DFT results

IrPt8 [I4/mmm], (001) surface, 5.8 Å film by optPBE-vdW → vacuum work function 5.86 eV
Pt4Ag, (101) film, about 10 Å thick ({531} on the underlying cubic axes), with Pd for the outermost Pt by HISS → vacuum work function 4.84 eV
hexagonal intermetallic Ti3Co2Al3 [P-62m], (10-10) facet, 17.4 Å film by r²SCAN → vacuum work function 4.05 eV
rhombohedral intermetallic Pt3Au2 [R-3m], (0001) facet, 11.6 Å film by TASK → vacuum work function 5.76 eV